GaAs [F-43m], Bi on As's site at the Ga core of the Frank partial of vacancy type, Burgers vector 1/3⟨111⟩, line along ⟨110⟩, fault plane (111), lowest core structure found, one defect per 16.0 Å of line | dielectric-dependent r2SCAN hybrid on r2SCAN geometries (remark: the same calculation in r2SCAN missed its lab check in Si) | defect–dislocation binding energy for q = 0, positive for attraction: 0.76 eV
Ta [Im-3m, No. 229], Fe on Ta's site at the 1/2⟨111⟩ edge dislocation, slip vector 1/2⟨111⟩ on (110), line sense along ⟨112⟩, one defect per 8.0 Å of dislocation length | RPBE on PBEsol geometries (remark: the same calculation in r2SCAN missed its lab check) | segregation energy to the dislocation, sign chosen so that positive means attraction: 0.76 eV
InP [F-43m, No. 216], interstitial O at the P core of the 30° Shockley partial, Burgers vector 1/6⟨112⟩, line along ⟨110⟩, glide plane (111), core structure: glide set, with its core atoms paired along the line, one defect per 16.7 Å of line | dielectric-dependent r2SCAN hybrid on r2SCAN geometries (remark: the same calculation in r2SCAN missed its lab check in Si) | defect–dislocation binding energy for q = 0, positive for attraction: 0.90 eV
Si [Fd-3m], Ru on Si's site at the perfect screw dislocation, Burgers vector 1/2⟨110⟩, line along ⟨110⟩, core structure: glide set, reconstructed with a double period, one defect per 15.4 Å of line | dielectric-dependent r2SCAN hybrid on r2SCAN geometries (remark: the same calculation in r2SCAN missed its lab check) | defect–dislocation binding energy for q = 0, positive for attraction: 0.18 eV
SiC [F-43m, No. 216], P on C's site at the C core of the Lomer edge dislocation, Burgers vector 1/2⟨110⟩, line along ⟨110⟩, glide plane (001), core structure: 5/7 ring, one defect per 12.3 Å of line | dielectric-dependent r2SCAN hybrid on r2SCAN geometries (remark: the same calculation in r2SCAN missed its lab check in Si; the crystal between the cell's cores is strongly sheared) | defect–dislocation binding energy for q = +1, positive for attraction: 1.42 eV
AlAs [F-43m, No. 216], Cu on Al's site at the Al core of the 90° Shockley partial, Burgers vector 1/6⟨112⟩, line along ⟨110⟩, glide plane (111), core structure: glide set, with the double-period reconstruction, one defect per 16.1 Å of line | HSE06 on r2SCAN geometries (remark: the same calculation in r2SCAN missed its lab check in Si; includes the potential of a charged line, which depends on the cell) | dislocation binding energy with the Fermi level at the middle of the band gap, positive if attractive, defect charge -1 in the bulk and +2 at the dislocation core: 1.92 eV | defect–dislocation binding energy for q = +1, positive for attraction: 3.34 eV
GaN [P63mc, No. 186], B on Ga's site at the threading screw (c-type) dislocation, b = [0001], line direction [0001], lowest-energy core found, one defect every 10.4 Å along the line | dielectric-dependent r2SCAN hybrid on r2SCAN geometries (remark: the same calculation in r2SCAN missed its lab check in Si; the core shifts or is rebuilt, so it depends on the defects' spacing) | dislocation binding energy with the Fermi level at the middle of the band gap, positive if attractive, defect charge 0 in the bulk and +2 at the dislocation core: 2.66 eV
Ge [Fd-3m, No. 227], interstitial C at the Lomer edge dislocation, Burgers vector 1/2⟨110⟩, line along ⟨110⟩, glide plane (001), core structure: 5/7 ring, one defect per 16.1 Å of line | HSE06 on r2SCAN geometries (remark: the same calculation in r2SCAN missed its lab check in Si; may be much too strong, as the cell's other dislocations add to the shear; an electronic state is unsure; the crystal between the cell's cores is strongly sheared) | defect–dislocation binding energy at EF = EV + 0.05 eV, positive for attraction: 1.59 eV | defect–dislocation binding energy at EF = EV + 0.14 eV, positive for attraction: 1.68 eV